Calculated properties

| Formula | Symmetry | Functional | Result |
|---|---|---|---|
| Cr<sub>2</sub>NbP | Cmcm | DFT (r2SCAN) | absorptive part of the interband relative permittivity at 3 eV 18; absorptive part of the interband relative permittivity at 5 eV 11 |
| Y2AuSn3 | Fmmm | DFT (r2SCAN) | absorptive part of the interband relative permittivity at 0.5 eV 59; absorptive part of the interband relative permittivity at 0.75 eV 30; absorptive part of the interband relative permittivity at 1 eV 31; absorptive part of the interband relative permittivity at 1.25 eV 30; absorptive part of the interband relative permittivity at 1.5 eV 29; absorptive part of the interband relative permittivity at 2 eV 25 |
| H<sub>2</sub>O<sub>7</sub>P<sub>2</sub>Yb | C2/c | DFT (r2SCAN) | absorptive part of the interband relative permittivity at 0.5 eV 0.12; absorptive part of the interband relative permittivity at 0.75 eV 0.07; absorptive part of the interband relative permittivity at 1 eV 0.05; absorptive part of the interband relative permittivity at 1.25 eV 0.05; absorptive part of the interband relative permittivity at 1.5 eV 0.05; absorptive part of the interband relative permittivity at 2 eV 0.09 |
| beta-iron monoboride | Pnma | DFT (r2SCAN) | absorptive part of the interband relative permittivity at 0.5 eV 57; absorptive part of the interband relative permittivity at 0.75 eV 47; absorptive part of the interband relative permittivity at 1 eV 41; absorptive part of the interband relative permittivity at 1.25 eV 37; absorptive part of the interband relative permittivity at 1.5 eV 27; absorptive part of the interband relative permittivity at 2 eV 22 |
| N<sub>3</sub>Sc<sub>4</sub>Zn | P6<sub>3</sub>/mmc | DFT (r2SCAN) | absorptive part of the interband relative permittivity at 0.5 eV 35; absorptive part of the interband relative permittivity at 0.75 eV 18; absorptive part of the interband relative permittivity at 1 eV 28; absorptive part of the interband relative permittivity at 1.25 eV 19; absorptive part of the interband relative permittivity at 1.5 eV 11; absorptive part of the interband relative permittivity at 2 eV 3.4 |
| Ge<sub>3</sub>RhSc<sub>2</sub> | Cm | DFT (r2SCAN) | absorptive part of the interband relative permittivity at 0.5 eV 83; absorptive part of the interband relative permittivity at 0.75 eV 56; absorptive part of the interband relative permittivity at 1 eV 44; absorptive part of the interband relative permittivity at 1.25 eV 33; absorptive part of the interband relative permittivity at 1.5 eV 28; absorptive part of the interband relative permittivity at 2 eV 23 |
| Al<sub>3</sub>Co<sub>3</sub>Si<sub>4</sub> | Im-3m | DFT (r2SCAN) | absorptive part of the interband relative permittivity at 3 eV 15; absorptive part of the interband relative permittivity at 5 eV 16 |
| Pd<sub>4</sub>Si<sub>3</sub>SnSr<sub>2</sub> | P-4m2 | DFT (r2SCAN) | absorptive part of the interband relative permittivity at 0.5 eV 45; absorptive part of the interband relative permittivity at 0.75 eV 49; absorptive part of the interband relative permittivity at 1 eV 41; absorptive part of the interband relative permittivity at 1.25 eV 27; absorptive part of the interband relative permittivity at 1.5 eV 23; absorptive part of the interband relative permittivity at 2 eV 11 |
| La2PdPt4Si3 | P-4m2 | DFT (r2SCAN) | absorptive part of the interband relative permittivity at 0.5 eV 66; absorptive part of the interband relative permittivity at 0.75 eV 32; absorptive part of the interband relative permittivity at 1 eV 29; absorptive part of the interband relative permittivity at 1.25 eV 22; absorptive part of the interband relative permittivity at 1.5 eV 17; absorptive part of the interband relative permittivity at 2 eV 15 |
| CaGaPdY | Amm2 | DFT (r2SCAN) | absorptive part of the interband relative permittivity at 0.5 eV 61; absorptive part of the interband relative permittivity at 0.75 eV 47; absorptive part of the interband relative permittivity at 1 eV 41; absorptive part of the interband relative permittivity at 1.25 eV 30; absorptive part of the interband relative permittivity at 1.5 eV 18; absorptive part of the interband relative permittivity at 2 eV 12 |
| AuPdSc<sub>2</sub> | Fm-3m | DFT (r2SCAN) | absorptive part of the interband relative permittivity at 3 eV 6.3; absorptive part of the interband relative permittivity at 5 eV 11 |
| MoV<sub>2</sub> | Fmmm | DFT (r2SCAN) | absorptive part of the interband relative permittivity at 3 eV 21; absorptive part of the interband relative permittivity at 5 eV 12 |
| CuNi<sub>2</sub>Rh | P4/mmm | DFT (r2SCAN) | absorptive part of the interband relative permittivity at 3 eV 11; absorptive part of the interband relative permittivity at 5 eV 5.1 |
| AlTa<sub>2</sub>Ti | P4/mmm | DFT (r2SCAN) | absorptive part of the interband relative permittivity at 3 eV 20; absorptive part of the interband relative permittivity at 5 eV 7.9 |
| Ir<sub>2</sub>Mg<sub>6</sub>Pd | P-3m1 | DFT (r2SCAN) | absorptive part of the interband relative permittivity at 0.5 eV 46; absorptive part of the interband relative permittivity at 0.75 eV 52; absorptive part of the interband relative permittivity at 1 eV 37; absorptive part of the interband relative permittivity at 1.25 eV 28; absorptive part of the interband relative permittivity at 1.5 eV 23; absorptive part of the interband relative permittivity at 2 eV 15 |
| NbTa<sub>4</sub>W<sub>4</sub> | I4/mmm | DFT (r2SCAN) | absorptive part of the interband relative permittivity at 3 eV 19; absorptive part of the interband relative permittivity at 5 eV 18 |
| intermetallic CeMnAl2 | Cmcm | DFT (r2SCAN) | absorptive part of the interband relative permittivity at 3 eV 18; absorptive part of the interband relative permittivity at 5 eV 8.8 |
| CuGa<sub>5</sub>Sc | P4/mmm | DFT (r2SCAN) | absorptive part of the interband relative permittivity at 3 eV 17; absorptive part of the interband relative permittivity at 5 eV 7.6 |
| AgCuO<sub>2</sub> | C2/m | DFT (r2SCAN) | absorptive part of the interband relative permittivity at 3 eV 7.1; absorptive part of the interband relative permittivity at 5 eV 4.4 |
| Al<sub>8</sub>Rh<sub>2</sub>Ru | Immm | DFT (r2SCAN) | absorptive part of the interband relative permittivity at 0.5 eV 37; absorptive part of the interband relative permittivity at 0.75 eV 22; absorptive part of the interband relative permittivity at 1 eV 15; absorptive part of the interband relative permittivity at 1.25 eV 12; absorptive part of the interband relative permittivity at 1.5 eV 11; absorptive part of the interband relative permittivity at 2 eV 12 |
| Ga<sub>2</sub>Mg<sub>3</sub> | Immm | DFT (r2SCAN) | absorptive part of the interband relative permittivity at 0.5 eV 48; absorptive part of the interband relative permittivity at 0.75 eV 20; absorptive part of the interband relative permittivity at 1 eV 19; absorptive part of the interband relative permittivity at 1.25 eV 13; absorptive part of the interband relative permittivity at 1.5 eV 21; absorptive part of the interband relative permittivity at 2 eV 42 |
| RhRu<sub>5</sub> | Cm | DFT (r2SCAN) | absorptive part of the interband relative permittivity at 0.5 eV 95; absorptive part of the interband relative permittivity at 0.75 eV 65; absorptive part of the interband relative permittivity at 1 eV 53; absorptive part of the interband relative permittivity at 1.25 eV 44; absorptive part of the interband relative permittivity at 1.5 eV 45; absorptive part of the interband relative permittivity at 2 eV 54 |
| Fe<sub>6</sub>PdRh | Cmmm | DFT (r2SCAN) | absorptive part of the interband relative permittivity at 0.5 eV 76; absorptive part of the interband relative permittivity at 0.75 eV 57; absorptive part of the interband relative permittivity at 1 eV 34; absorptive part of the interband relative permittivity at 1.25 eV 29; absorptive part of the interband relative permittivity at 1.5 eV 23; absorptive part of the interband relative permittivity at 2 eV 19 |
| InPd<sub>6</sub>Zn | P4/mmm | DFT (r2SCAN) | absorptive part of the interband relative permittivity at 0.5 eV 59; absorptive part of the interband relative permittivity at 0.75 eV 48; absorptive part of the interband relative permittivity at 1 eV 25; absorptive part of the interband relative permittivity at 1.25 eV 17; absorptive part of the interband relative permittivity at 1.5 eV 22; absorptive part of the interband relative permittivity at 2 eV 22 |